{"compound": "monoclinic Al₂InGa₃As₂Sb₄", "space_group": "C2", "method": "HSE06", "remark": "doubtful: the cell and its end members may not have kept one structure", "formation energy referenced to the C222 phases of In₃Ga₃As₂Sb₄ and Al₃Ga₃As₂Sb₄ [meV atom⁻¹]": 7.031}